Calculated properties

Within DD-r²SCAN, aluminum-site platinum (PtAl) in alpha-Al<sub>2</sub>O<sub>3</sub> (net magnetization 2 μB (q = -1), 1 μB (q = -2)) (remark: one charge is never the lowest (negative U); such values missed their lab check) is found to have an energy released on relaxing charge state -1 from the equilibrium geometry of charge state -2 to its own of 2.38 eV, a mean number of phonons emitted (Huang–Rhys factor) on relaxing in charge state -1 from the charge -2 geometry of 98, an effective harmonic phonon energy of the q = -1 potential energy curve in the -1/-2 configuration coordinate diagram of 21 meV, an energy released on relaxing charge state -2 from the equilibrium geometry of charge state -1 to its own of 1.84 eV, a mean number of phonons emitted (Huang–Rhys factor) on relaxing in charge state -2 from the charge -1 geometry of 99 and an effective harmonic phonon energy of the q = -2 potential energy curve in the -1/-2 configuration coordinate diagram of 15 meV.
F on O's site next to a vacancy of Ga in β-Ga2O3 in C2/m (on the Ga site with 4 O neighbours at a mean 1.84 Å and the O site with 3 Ga neighbours at a mean 1.91 Å, net spin 3 μB at charge +1 and 2 μB at charge 0, in a metastable form at charge 0) was studied in r2SCAN (remark: the spin is unsure; from an extrapolated curve; such values missed their lab check), where its energy released on relaxing charge state +1 from the equilibrium geometry of charge state 0 to its own equals 0.88 eV and its mean number of phonons emitted (Huang–Rhys factor) on relaxing in charge state +1 from the charge 0 geometry equals 21.
Sn on Hf's site next to interstitial H in monoclinic HfO2 in P21/c (net spin 1 μB at charge 0 and 0 μB at charge -1, in a metastable form at charge -1) was studied in DD-r²SCAN (remark: one charge is never the lowest (negative U); such values missed their lab check), where its energy released on relaxing charge state 0 from the equilibrium geometry of charge state -1 to its own equals 1.26 eV, its mean number of phonons emitted (Huang–Rhys factor) on relaxing in charge state 0 from the charge -1 geometry equals 24, its effective harmonic phonon energy of the q = 0 potential energy curve in the 0/-1 configuration coordinate diagram equals 47 meV, its energy released on relaxing charge state -1 from the equilibrium geometry of charge state 0 to its own equals 1.20 eV, its mean number of phonons emitted (Huang–Rhys factor) on relaxing in charge state -1 from the charge 0 geometry equals 25 and its effective harmonic phonon energy of the q = -1 potential energy curve in the 0/-1 configuration coordinate diagram equals 43 meV.
A vacancy of O next to a vacancy of O in alpha-quartz SiO2 in P3221 (net spin 0 μB at charge +2 and 1 μB at charge +1) was studied in DD-r²SCAN (remark: one charge is never the lowest (negative U); an unsure charge correction; such values missed their lab check), where its energy released on relaxing charge state +2 from the equilibrium geometry of charge state +1 to its own equals 1.74 eV, its mean number of phonons emitted (Huang–Rhys factor) on relaxing in charge state +2 from the charge +1 geometry equals 45, its effective harmonic phonon energy of the q = +2 potential energy curve in the +2/+1 configuration coordinate diagram equals 33 meV, its energy released on relaxing charge state +1 from the equilibrium geometry of charge state +2 to its own equals 1.81 eV, its mean number of phonons emitted (Huang–Rhys factor) on relaxing in charge state +1 from the charge +2 geometry equals 38 and its effective harmonic phonon energy of the q = +1 potential energy curve in the +2/+1 configuration coordinate diagram equals 42 meV.